Ca3C3Se in P1, at 600 K by r2SCAN => lattice thermal conductivity 1.5 W/(m K), isotopically pure lattice thermal conductivity 1.6 W/(m K), lattice thermal conductivity in 100 nm grains 1.4 W/(m K), lattice thermal diffusivity 0.75 mm²/s, isochoric heat capacity 2.07 MJ/(m³ K), heat capacity weighted anharmonic linewidth percent of frequency 7.0
Bi2O6Se in Ccce, 300 K by r2SCAN => lattice thermal conductivity 1.6 W/(m K), isotopically pure lattice thermal conductivity 1.6 W/(m K), lattice thermal conductivity in 100 nm grains 1.4 W/(m K), lattice thermal diffusivity 0.67 mm²/s, isochoric heat capacity 2.36 MJ/(m³ K), heat capacity weighted anharmonic linewidth percent of frequency 6.9
Sn3O4 in P21/c, at 300 K by r2SCAN+rVV10 => lattice thermal conductivity (a) 2.9 W/(m K), lattice thermal conductivity (b) 9.9 W/(m K), lattice thermal conductivity (c) 13 W/(m K)
BeP2 in P41212, at 600 K by r2SCAN => lattice thermal conductivity (a) 28 W/(m K), lattice thermal conductivity (b) 28 W/(m K), lattice thermal conductivity (c) 19 W/(m K)